DFT results

We ran r2SCANh on BPS4 (boron thiophosphate) (No. 118) and found that its magnetization M is 0.00 μB/atom. We ran r2SCAN+U on 6H-Fe2Ba3TeO9 and found that its magnetization M is 0.00 μB/atom. We ran r2SCAN+rVV10 on Ca3Bi2 (P-3m1) and found that its magnetization M is 0.00 μB/atom. When WTa2TiN4 (No. 187) is calculated with r2SCAN meta-GGA (remark: the magnetic order is undecided), the magnetization M is 0.00 μB/atom. We ran r2SCAN+rVV10 on TlAg2PSe4 (I-42m) and found that its magnetization M is 0.00 μB/atom. When LiMnTe2O6 (No. 14) is calculated with GGA-PBE, the magnetization M is 0.00 μB/atom. We ran PBE+U on Mg5Mn2O8 (Immm) and found that its magnetization M is 0.00 μB/atom. When Ta5As4 (No. 87) is calculated with r2SCAN meta-GGA, the magnetization M is 0.00 μB/atom. When PdTeI (No. 131) is calculated with rev-vdW-DF2, the magnetization M is 0.00 μB/atom. We ran r2SCAN meta-GGA on HfZrZn6 (Fm-3m) and found that its magnetization M is 0.00 μB/atom. We ran r2SCAN+rVV10 on CsLiCd3Te4 (R3m) and found that its magnetization M is 0.00 μB/atom. When RhCoFeSi (No. 216) is calculated with r2SCAN meta-GGA, the magnetization M is 1.40 μB/atom. We ran r2SCAN meta-GGA on Au7Cu (No. 146) and found that its magnetization M is 0.00 μB/atom. We ran r2SCAN+U on U5Ce2O13 (No. 5) (remark: the magnetic order is undecided) and found that its magnetization M is 0.60 μB/atom. We ran r2SCAN+U on CrCoCu2O4 (No. 164) and found that its magnetization M is 0.00 μB/atom. We ran GGA-PBE on D022 niobium trialuminide and found that its magnetization M is 0.00 μB/atom. When RbNiCl3 (rubidium nickel chloride) (No. 221) is calculated with r2SCAN+U, the magnetization M is 0.00 μB/atom. When PdPb2F6 (No. 64) is calculated with r2SCAN meta-GGA, the magnetization M is 0.00 μB/atom. When RbGaH2 (I41/amd) is calculated with r2SCAN meta-GGA, the magnetization M is 0.00 μB/atom. We ran r2SCAN+rVV10 on BeOs2Mg4 (No. 139) (remark: the magnetic order is undecided) and found that its magnetization M is 0.14 μB/atom. We ran r2SCAN meta-GGA on GdNaSiS4 (No. 14) (remark: the magnetic order is undecided) and found that its magnetization M is 0.00 μB/atom. We ran r2SCAN meta-GGA on Zn2IrNiGe (No. 156) and found that its magnetization M is 0.00 μB/atom. We ran r2SCAN meta-GGA on Sn2NiAc (No. 63) and found that its magnetization M is 0.00 μB/atom. When Rh3Ca2O7 (No. 12) is calculated with r2SCAN meta-GGA (remark: the magnetic order is undecided), the magnetization M is 0.08 μB/atom. When AlSb (R-3m) is calculated with GGA-PBE, the magnetization M is 0.00 μB/atom. We ran r2SCAN+U on Rb3CrO7C2 (No. 10) and found that its magnetization M is 0.00 μB/atom. We ran GGA-PBE on Sm4O4Se3 (No. 38) (remark: 4f moments left out) and found that its magnetization M is 0.00 μB/atom. We ran HSE06 hybrid DFT on MgCaN2 (No. 194) and found that its magnetization M is 0.00 μB/atom. We ran GGA-PBE on RbLiHfF6 (F-43m) and found that its magnetization M is 0.00 μB/atom. When Ag2Se (P212121) is calculated with r2SCAN+rVV10, the magnetization M is 0.00 μB/atom. When HfMnPb2O6 (No. 146) is calculated with r2SCAN meta-GGA, the magnetization M is 0.00 μB/atom. When PbPt4Rb (No. 65) is calculated with DFT-LDA, the magnetization M is 0.00 μB/atom.